MPB, on r2SCAN with the gap of HSE06 gives PbSnO₄ in P3₁21, no. 152 a shortest wavelength at which a waveguide's dispersion is anomalous of 1086 nm.
the Boltzmann equation for a metal (on r2SCAN's electron-phonon coupling, with PBEsol's spin-orbit correction) gives Sc₂SnSb in Cmcm, no. 63 a mean free path of electrons at 300 K in r2SCAN, with any correction for spin-orbit coupling of 10.1 nm, a phonon-limited resistivity at 300 K in r2SCAN, with any correction for spin-orbit coupling of 39.31 μΩ cm, a resistivity at 300 K of a square wire 8 nm wide in r2SCAN, with any correction for spin-orbit coupling of 46.1 μΩ cm, a Drude lifetime of the electrons at 300 K in r2SCAN, with any correction for spin-orbit coupling of 19.0 fs, a ratio of the highest to the lowest resistivity by direction of 2.76 and a phonon-limited resistivity at 300 K along the best direction of 25.03 μΩ cm.
r²SCAN gives Sc₈ZrN₆ in R3̄, no. 148 a phonon-limited resistivity at 300 K along the best direction of 17.54 μΩ cm.
r²SCAN gives a Sc₈TiN₆(21̄1̄3) slab in R3̄, no. 148 a surface energy of 1.64 J/m2.
r²SCAN predicts that hexagonal WC in P-6m2 has a spin polarisation of the current, negative for the minority spin of 0.00 %, a lowest plasma frequency of any direction of 3.15 eV, a highest plasma frequency of any direction of 3.16 eV, a resistivity times mean free path of 28.1 10⁻¹⁶ Ω m², a resistivity times mean free path, along the best axis of 26.8 10⁻¹⁶ Ω m² and a resistivity times mean free path, along the worst axis of 31.2 10⁻¹⁶ Ω m².
r2SCAN+rVV10 gives a PbLa₂Se₄(100) slab in I4̄2d, no. 122 an ionization energy of 5.07 eV.
r²SCAN gives MnCo₈ in I4/mmm, no. 139 an energy of formation of -0.01 eV/atom.
r2SCAN with the gap of HSE06, with independent particles gives BaMo₂O₄(PO₄)₂ in P2₁/c, no. 14 a film's extinction coefficient k at 633 nm of 0.00 and a film's refractive index n at 633 nm of 1.95.